## orthorhombic HfWRe<sub>2</sub>N<sub>6</sub> in No. 20
HSE results
computed lowest direct bandgap: 0.54 eV

## trigonal NaLiCu<sub>2</sub>Sn<sub>4</sub>Te<sub>4</sub>Se<sub>2</sub> in No. 156
HSE results
computed lowest direct bandgap: 0.97 eV
computed fundamental gap including spin–orbit effects: 0.76 eV
density: 5.77 g/cc
decomposition energy (negative if stable): 34 meV/atom